Simulation summary

Task: estimate the PBEsol result for Si: silicon with 1 In and 2 Si added, in charge state +2, structure 4b2a61.
Answer: energy relative to the starting structure -0.04 eV